Calculated properties

The (001) surface of CoAl4B2O10 [P2_1/c] (O termination above O and Al, from the bulk band edges) was studied in HSE06, where its ionization potential equals 8.48 eV. Within HSE06, the (10-10) surface of BaSr2Y6O12 [P-6] (O termination above O and Sr, from the bulk band edges) is found to have an ionization potential of 6.19 eV. Within HSE06, the (110) surface of α-BaAlF5 (a half layer of F termination above F, from the bulk band edges) is found to have an ionization potential of 10.42 eV. The (001) surface of K3GeO3(NH2) [P-1] (K termination above K and O, from the bulk band edges) was studied in r²SCAN, where its ionization potential equals 3.13 eV. Within HSE06, the (10-11) surface of Li2ZrF6 [P-31m] (F termination above F, from the bulk band edges) is found to have an ionization potential of 11.78 eV. Within HSE06, the (001) surface of BaMg2O3 [Immm] (BaO termination above Mg, from the bulk band edges) is found to have an ionization potential of 4.03 eV. The (001) surface of CuAu-ordered GaAs0.5P0.5 [P-4m2] (a half layer of Ga termination above As, from the bulk band edges) was studied in HSE06, where its ionization potential equals 5.00 eV. The (12-3) surface of Y4Zr3O12 [P1] (Y4Zr3O12 termination above Y4Zr3O12, from the bulk band edges) was studied in r²SCAN, where its ionization potential equals 5.84 eV. Within r²SCAN, the (10-10) surface of La4Ge3S12 [R3c] (ending in Ge over LaS, from the bulk band edges) is found to have an ionization potential of 5.44 eV. The (0001) surface of W2MoSe6 [P3m1] (ending in Se over W, Se, Se and Mo, from the bulk band edges) was studied in r²SCAN+rVV10, where its ionization potential equals 5.09 eV. The (101) surface of AuSb2F12 [P-1] (2 F termination above F, from the bulk band edges) was studied in HSE06, where its ionization potential equals 10.25 eV. The (12-32) surface of Ba3YScS6 [R-3c] (YS (out of Y2S3) termination above S, from the bulk band edges) was studied in r²SCAN+rVV10, where its ionization potential equals 5.02 eV. The (001) surface of LiSrBS3 [Pnma] (ending in 3 S over SrB, from the bulk band edges) was studied in r²SCAN, where its ionization potential equals 6.11 eV. Within HSE06, the (110) surface of Zn8TeSe7 [F-43m] (ending in Zn4TeSe3 over Zn4Se4, from the bulk band edges) is found to have an ionization potential of 6.11 eV. The (110) surface of BaSi2O5 [Pnma] (ending in O over O and SiO, from the bulk band edges) was studied in HSE06, where its ionization potential equals 8.47 eV. Within r²SCAN+rVV10, the (100) surface of CsSbSe2 [P21/c] (ending in Sb over Se, from the bulk band edges) is found to have an ionization potential of 4.69 eV. Within r²SCAN, the (111) surface of Sr2PbO4 [Pbam] (ending in 2 O over Sr, from the bulk band edges) is found to have an ionization potential of 4.84 eV. Within r²SCAN, the (101) surface of ZrCuSiAs-type LaZnAsO [P4/nmm] (ending in As over ZnO, from the bulk band edges) is found to have an ionization potential of 4.60 eV. The (110) surface of MgZnO2 [Pna21] (ending in ZnO over MgO, from the bulk band edges) was studied in r²SCAN, where its ionization potential equals 6.08 eV. The (0001) surface of K2Mg2Si2O7 [P-31m] (ending in half a plane of K2O over Si, from the bulk band edges) was studied in r²SCAN, where its ionization potential equals 4.76 eV. Within HSE06, the (001) surface of Sr3Fe2O5Cl2 [I4/mmm] (Cl termination above Sr, from the bulk band edges) is found to have an ionization potential of 6.64 eV. Within r²SCAN, the (0001) surface of Li8PtO6 [R-3] (3 Li termination above 3 O, from the bulk band edges) is found to have an ionization potential of 3.24 eV. Within r²SCAN+U, the (010) surface of Fe(SeO3)F [P21/c] (ending in F (out of O2F) over half a plane of Fe, Se, O, O2F, 2 O (out of O2F) and O, from the bulk band edges) is found to have an ionization potential of 8.51 eV. The (110) surface of K4Nb2Si8O23 [P-1] (ending in O over K, KO, Si and O, from the bulk band edges) was studied in HSE06, where its ionization potential equals 7.56 eV. Within HSE06, the (210) surface of Sr3NF3 [Pm-3m] (F (out of SrF2) termination above SrF (out of Sr2NF) and SrF2, from the bulk band edges) is found to have an ionization potential of 3.52 eV. Within r²SCAN+rVV10, the (0001) surface of TbH2Br [R-3m] (Br termination above Tb, from the bulk band edges) (remark: 4f levels left out) is found to have an ionization potential of 5.41 eV. The (001) surface of AgPtTeO6 [C2/c] (ending in 3 O over PtTe, from the bulk band edges) was studied in r²SCAN, where its ionization potential equals 8.54 eV. Within HSE06, the (001) surface of AgCuAl2Se4 [I-42m] (Ag (out of AgCu) termination above 2 Se, from the bulk band edges) is found to have an ionization potential of 5.06 eV. The (10-12) surface of LaAgZnAs2 [P3m1] (ending in As over Zn, from the bulk band edges) was studied in HSE06, where its ionization potential equals 4.33 eV. The (0001) surface of BaGa4O7 [P6_3/m] (Ga termination above 3 O, from the bulk band edges) was studied in HSE06, where its ionization potential equals 7.77 eV. Within HSE06, the (101) surface of Ag3CuIn4Te8 [P-4] (Te termination above Te, 2 In, Te, Te and 2 In, from the bulk band edges) is found to have an ionization potential of 5.40 eV. The (010) surface of weberite-type Ag2ZnFeF7 (a half layer of F termination above a half layer of AgZn, a half layer of F and 2 F, from the bulk band edges) was studied in HSE06, where its ionization potential equals 7.33 eV.